PBEsol gives SnSiO4 (Cmmm) (+1.8% shear strain between [100] and [001]) a strain energy of 2.090 meV/atom and a tangential stress of 3.651 GPa. MACE-MPA-0 (machine-learned potential) predicts that hexagonal Ti₄ZnPbC₂ (P-6m2, No. 187) (-3% uniaxial strain along [11-20], other dimensions held) has a strain energy of 11.86 meV/atom and a tension-positive uniaxial stress of -8.855 GPa. rigid-ion Morse (force field) gives orthorhombic ZrTiO₄ (Cmmm, No. 65) (+0.8% biaxial strain in the (100) plane) a strain energy of 2.163 meV/atom and an avg. in-plane stress (+ = tension) of 3.681 GPa. PBE gives orthorhombic PdNiSi₂ (Pmn2₁, No. 31) (-4.5% uniaxial strain along [010], other dimensions held) (remark: doubtful) a strain energy of 25.63 meV/atom. MACE-MPA-0 (machine-learned potential) gives trigonal WMo₂CrN₄ (P3m1, No. 156) (-1.5% biaxial strain in the (0001) plane) a strain energy of 10.63 meV/atom and an avg. in-plane stress (+ = tension) of -12.19 GPa. PET-OMat-S (machine-learned potential) predicts that monoclinic Zn₂GeSiN₄ (Pc, No. 7) (+1% biaxial strain in the (100) plane, other dimensions held) has a strain energy of 3.016 meV/atom and an avg. in-plane stress (+ = tension) of 4.188 GPa. PET-OMat-S (machine-learned potential) gives an isolated sheet of WMoS₄ (+1.5% biaxial strain in its plane) a strain energy of 6.220 meV/atom and a mean in-plane stress (σxx + σyy)/2 (negative in compression) of 2.232 N/m. PET-OMat-S (machine-learned potential) predicts that rhombohedral Cu₃TeS₃Cl (R3m, No. 160) (+4.5% shear strain between [1-100] and [11-20]) has a strain energy of 3.069 meV/atom and a tangential stress of 1.015 GPa. PET-OMAD-S (machine-learned potential) gives Ge3Si3N8 (Imm2) (+2.25% shear strain between [001] and [010]) a strain energy of 3.757 meV/atom and a tangential stress of 5.837 GPa. PET-OMAD-S (machine-learned potential) gives rhombohedral Pb₂STe (R-3m, No. 166) (-0.5% biaxial strain in the (11-20) plane) a strain energy of 0.381 meV/atom and an avg. in-plane stress (+ = tension) of -0.419 GPa. PBE gives elpasolite Cs₂AgSbCl₆ (+5.4% shear strain between [110] and [001]) a strain energy of 2.371 meV/atom and a tangential stress of 0.444 GPa. LDA gives monoclinic Sn₄S₃Se₅ (Cm, No. 8) (-1.5% biaxial strain in the (010) plane) a strain energy of 3.079 meV/atom and an avg. in-plane stress (+ = tension) of -1.412 GPa.